First-principles data

Ge–O scission by HF(aq) + H3O⁺(aq) in the Ge(OH)F2-OSiH3 cluster representing the oxide of SiGe, associative route in 1 M pre-associated etchant with 3 extra explicit solvent waters
functional: LC-ωPBE-D3(BJ)/SMD//B3LYP-D4
remark: this method missed its lab check
Gibbs energy barrier at 25 °C (largest rise from the reactants or any minimum reached first): 41.8 kJ/mol
log10 of the Eyring rate per bond in s⁻¹ (25 °C, 1 mol/L of preassociated etchant): 5.5

aqueous cleavage of the Si-N bond of Si(NH2)F2-NHSiH3 (a cluster model of silicon nitride) by the HO2⁻ anion with its O-O bond intact, 3 added explicit waters, c(etchant) = 1 mol/L, along the associative path
functional: ωB97M-V/C-PCM//B3LYP-D4
remark: this method missed its lab check; ωB97M-V's Si-N barriers are far below those from measured etch rates
Gibbs energy barrier at 25 °C (largest rise from the reactants or any minimum reached first): 38.1 kJ/mol
log10 of the Eyring rate per bond in s⁻¹ (25 °C, 1 mol/L of etchant): 6.1

aqueous-phase Ge–O hydrolysis of Ge(OH)3-OSiH3, a cluster mimicking the oxide on SiGe, with H3O⁺ as the acid, etchant at 1 mol/L, no additional explicit waters, associative path
functional: PBE0-D3(BJ)/SMD//B3LYP-D4
remark: this method missed its lab check; with so few waters the barrier may be far off
Gibbs energy barrier at 25 °C (largest rise from the reactants or any minimum reached first): 62.7 kJ/mol
log10 of the Eyring rate per bond in s⁻¹ (25 °C, 1 mol/L of etchant): 1.8

breaking of the Si–O bond (SiF2-O in ring SiF2O(SiH2O)3, cluster model of SiO2) by H3PO4 in aqueous solution, 3 added explicit waters, c(etchant) = 1 mol/L, along the associative path
functional: r2SCAN-D4/SMD//B3LYP-D4
remark: this method missed its lab check
Gibbs energy barrier at 25 °C (largest rise from the reactants or any minimum reached first): 55.6 kJ/mol
log10 of the Eyring rate per bond in s⁻¹ (25 °C, 1 mol/L of etchant): 3.1

the aqueous cleavage of the Si-C bond of SiF3-CH2Si(OH)3 (a cluster model of SiC or SiCO) by water, 3 further explicit waters, in pure water, an alternative to the lowest path found, associative path
functional: ωB97M-V/SMD//B3LYP-D4
remark: this method missed its lab check
Gibbs energy barrier at 25 °C (largest rise from the reactants or any minimum reached first): 156.0 kJ/mol

Si–Ge scission in SiGe by F⁻(aq) with NH4⁺(aq) (cluster model: SiH3-GeH3), associative route in 1 M pre-associated etchant with 3 extra explicit solvent waters
functional: DLPNO-CCSD(T)/CBS//B3LYP-D4 plus ωB97M-V/SMD solvation
remark: this method missed its lab check; ωB97M-V's barriers for Ge and SiGe are far above those from measured etch rates
Gibbs energy barrier at 25 °C (largest rise from the reactants or any minimum reached first): 84.1 kJ/mol
log10 of the Eyring rate per bond in s⁻¹ (25 °C, 1 mol/L of preassociated etchant): -1.9

aqueous cleavage of the Si-O bond of Si(OH)2-O in the ring Si(OH)2O(SiH2O)2 (a cluster model of strained SiO2) by HF with H3PO4, associative route in 1 M pre-associated etchant with 3 extra explicit solvent waters
functional: PBE0-D3(BJ)/SMD//B3LYP-D4
remark: this method missed its lab check
Gibbs energy barrier at 25 °C (largest rise from the reactants or any minimum reached first): 52.7 kJ/mol
log10 of the Eyring rate per bond in s⁻¹ (25 °C, 1 mol/L of preassociated etchant): 3.6

F⁻-assisted aqueous H2O2 oxidation of Si-H in the Si(SiH3)F2-H model cluster of silicon, stepwise oxidation mechanism, with 3 additional explicit waters, etchant as a preformed complex at 1 M
functional: ωB97M-V/C-PCM//B3LYP-D4
remark: this method missed its lab check
Gibbs energy barrier at 25 °C (largest rise from the reactants or any minimum reached first, even off the path): 79.2 kJ/mol
log10 of the Eyring rate per bond in s⁻¹ (25 °C, 1 mol/L of preassociated etchant): -1.1

the aqueous cleavage of the Si-N bond of Si(OSi(OH)3)(OH)2-NHSiH3 (a cluster model of nitride with silica on it) by H3PO4 with H3O⁺, 3 further explicit waters, etchant at 1 mol/L, its parts already together, associative path
functional: PBE0-D3(BJ)/SMD//B3LYP-D4
remark: this method missed its lab check; ωB97M-V's Si-N barriers are far below those from measured etch rates
Gibbs energy barrier at 25 °C (largest rise from the reactants or any minimum reached first): 21.4 kJ/mol
log10 of the Eyring rate per bond in s⁻¹ (25 °C, 1 mol/L of preassociated etchant): 9.0

aqueous acid attack by H3O⁺ on cluster-modeled Ga2O3 (Ga(OH)F(H2O)-OGa(OH)2(H2O)) with hydrolytic Ga-O bond rupture, 3 extra explicit H2O, [etchant] = 1 M, hydrolysis pathway
functional: ωB97M-V/SMD//B3LYP-D4
remark: this method missed its lab check; the metal has fewer neighbors than in many solids, so may react far more easily than its film; the metal may hold too few waters; ωB97M-V's barriers on metals are below measured ones; forms with a further bridge, which can be much lower, were left out
Gibbs energy barrier at 25 °C (largest rise from the reactants or any minimum reached first): 54.6 kJ/mol
log10 of the Eyring rate per bond in s⁻¹ (25 °C, 1 mol/L of etchant): 3.2

reaction of H3PO4 with Hf(OH)F2–OHf(OH)3 (model compound for HfO2) that cleaves the Hf–O linkage in aqueous solution, 3 additional explicit H₂O, etchant at 1 mol L⁻¹, path starting with binding of the new group at the metal center
functional: ωB97M-V/C-PCM//B3LYP-D4
remark: this method missed its lab check; the metal has fewer neighbors than in many solids, so may react far more easily than its film; the metal may hold too few waters; ωB97M-V's barriers on metals are below measured ones; forms with a further bridge, which can be much lower, were left out
Gibbs energy barrier at 25 °C (largest rise from the reactants or any minimum reached first, even off the path): 94.3 kJ/mol
log10 of the Eyring rate per bond in s⁻¹ (25 °C, 1 mol/L of etchant): -3.7

aqueous cleavage of the Si-O bond of Si(OH)2-O in the ring Si(OH)2O(SiH2O)2 (a cluster model of strained SiO2) by F⁻ with NH4⁺, associative route in 1 M pre-associated etchant with 3 extra explicit solvent waters
functional: LC-ωPBE-D3(BJ)/SMD//B3LYP-D4
remark: this method missed its lab check
Gibbs energy barrier at 25 °C (largest rise from the reactants or any minimum reached first): 54.0 kJ/mol
log10 of the Eyring rate per bond in s⁻¹ (25 °C, 1 mol/L of preassociated etchant): 3.3

Si-C bond of SiF3-CH2NH2 cleaved by water in aqueous solution (a cluster model of an as-made or plasma-treated low-k film), microsolvated by 3 additional waters, in pure water, associative channel
functional: LC-ωPBE-D3(BJ)/SMD//B3LYP-D4
remark: this method missed its lab check
Gibbs energy barrier at 25 °C (largest rise from the reactants or any minimum reached first): 137.7 kJ/mol
log10 of the Eyring rate per bond in s⁻¹ (25 °C, in pure water): -11.3

aqueous-phase reaction of F⁻ with the gallium silicate model cluster SiF3–OGa(OH)2(H2O) that breaks the Si–O bond, extra explicit waters: 3, etchant: 1 M, mechanism: associative, path: alternative to the lowest found
functional: ωB97M-V/SMD//B3LYP-D4
remark: this method missed its lab check; the metal has fewer neighbors than in many solids, so may react far more easily than its film; the metal may hold too few waters; forms with a further bridge, which can be much lower, were left out
Gibbs energy barrier at 25 °C (largest rise from the reactants or any minimum reached first): 38.4 kJ/mol

aqueous cleavage of the Si-C bond of SiF3-CF3 (a cluster model of a low-k film, as made or after a plasma) by HF2⁻, 3 added explicit waters, c(etchant) = 1 mol/L, along the associative path
functional: ωB97M-V/C-PCM//B3LYP-D4
remark: this method missed its lab check
Gibbs energy barrier at 25 °C (largest rise from the reactants or any minimum reached first): 107.2 kJ/mol
log10 of the Eyring rate per bond in s⁻¹ (25 °C, 1 mol/L of etchant): -6.0

aqueous acid attack by H3O⁺ on cluster-modeled InN (In(OH)2(H2O)-NH2) with hydrolytic In-N bond rupture, 3 extra explicit H2O, [etchant] = 1 M, hydrolysis pathway
functional: r2SCAN-D4/SMD//B3LYP-D4
remark: this method missed its lab check; the metal has fewer neighbors than in many solids, so may react far more easily than its film; the metal may hold too few waters; ωB97M-V's barriers on metals are below measured ones
Gibbs energy barrier at 25 °C (largest rise from the reactants or any minimum reached first): 57.9 kJ/mol
log10 of the Eyring rate per bond in s⁻¹ (25 °C, 1 mol/L of etchant): 2.7

hydrolysis of the Si–N bond in the silicon nitride cluster model SiF3-N(SiH3)2 by water in aqueous solution, +4 explicit H2O, pure H2O, associative, not the lowest path found
functional: r2SCAN-D4/SMD//B3LYP-D4
remark: this method missed its lab check; ωB97M-V's Si-N barriers are far below those from measured etch rates
Gibbs energy barrier at 25 °C (largest rise from the reactants or any minimum reached first): 33.4 kJ/mol

Si–H bond scission by F⁻(aq) in the silicon model cluster SiH(SiH3)(OH)–H, 3 added explicit waters, c(etchant) = 1 mol/L, along the associative path
functional: ωB97M-V/C-PCM//B3LYP-D4
remark: this method missed its lab check
Gibbs energy barrier at 25 °C (largest rise from the reactants or any minimum reached first): 75.7 kJ/mol
log10 of the Eyring rate per bond in s⁻¹ (25 °C, 1 mol/L of etchant): -0.5